According to r²SCAN+U, the (111) surface plane of calcium cobalt oxide Ca$_{5}$CoO$_{6}$ [C2/m, #12] (terminated by Ca$_{2}$O$_{2}$ over CaCoO$_{2}$, from the bulk band edges) has a VBM depth below vacuum of 4.08 eV. At the HSE06 level, the (10$\bar{1}$) surface plane of barium calcium tin sulfide Ba$_{2}$CaSnS$_{4}$ [P2/m, #10] (terminated by BaCaS$_{2}$ over S, from the bulk band edges) shows a VBM depth below vacuum of 3.76 eV.